Computed values

| crystal | symmetry | system | functional | result |
|---|---|---|---|---|
| CaMg2F6 | C2/m | (20-1) surface, ending in F over Mg | DFT-r2SCAN | E − E_VBM of occupied surface states 0.50 eV; isotropic surface stress f (tensile positive) 0.3 N/m |
| InCrF₆ | #148 | (112̄0) surface plane, top layer F, then F and F | r2SCAN+U | E − E_VBM of occupied surface states 0.75 eV; surface LUMO depth below the bulk conduction band minimum 0.11 eV; isotropic surface stress f (tensile positive) 0.1 N/m |